r2SCAN run on MnRu2Ga3 (space group P-3m1) finished: total magnetic moment per atom = 0.5 μB/atom